With Boltzmann equation in PET-MAD, on a structure that the potential relaxed and DFT didn't, we obtain for tetragonal Hf2N2Po (space group P4_2/nmc, No. 137) (temperature: 300) a mean LTC at room temperature (phonon Boltzmann equation, machine-learned force field) of 11.03 W/(m K), a κph at room temperature along the most thermally conductive direction, from the BTE using a machine learning potential (MLP) of 14.54 W/(m K), a smallest eigenvalue of κ_lat (ML potential, phonon BTE, T = 300 K) of 4.01 W/(m K), a ratio of maximum to minimum directional lattice thermal conductivity at room temperature from the Boltzmann transport equation with a machine learning interatomic potential of 3.63, an average isotopically pure lattice thermal conductivity at room temperature (BTE, machine-learning potential) of 11.06 W/(m K) and a mean frequency-normalised phonon linewidth at room temperature from MLIP-based Boltzmann transport of 1.26 %.
Calculations on rhombohedral Y2Al2C3 (space group R-3m, No. 166) (temperature: 300) with Boltzmann equation in PET-MAD, on a structure that the potential relaxed and DFT didn't (remark: without scattering by electrons) yield a mean LTC at room temperature (phonon Boltzmann equation, machine-learned force field) of 19.03 W/(m K), a κph at room temperature along the most thermally conductive direction, from the BTE using a machine learning potential (MLP) of 22.56 W/(m K), a smallest eigenvalue of κ_lat (ML potential, phonon BTE, T = 300 K) of 11.98 W/(m K), a ratio of maximum to minimum directional lattice thermal conductivity at room temperature from the Boltzmann transport equation with a machine learning interatomic potential of 1.88, an average isotopically pure lattice thermal conductivity at room temperature (BTE, machine-learning potential) of 19.05 W/(m K) and a 300 K lattice thermal conductivity (LTC) along a from the Peierls–Boltzmann equation using a machine-learned potential of 22.56 W/(m K).
Calculations on CdPtO2(OH)2 (space group C2/m) (temperature: 300) with Boltzmann equation in PET-MAD, on a structure that the potential relaxed and DFT didn't yield a mean LTC at room temperature (phonon Boltzmann equation, machine-learned force field) of 18.41 W/(m K), a κph at room temperature along the most thermally conductive direction, from the BTE using a machine learning potential (MLP) of 27.81 W/(m K), a smallest eigenvalue of κ_lat (ML potential, phonon BTE, T = 300 K) of 7.67 W/(m K), a ratio of maximum to minimum directional lattice thermal conductivity at room temperature from the Boltzmann transport equation with a machine learning interatomic potential of 3.62, an average isotopically pure lattice thermal conductivity at room temperature (BTE, machine-learning potential) of 18.71 W/(m K) and a mean frequency-normalised phonon linewidth at room temperature from MLIP-based Boltzmann transport of 1.67 %.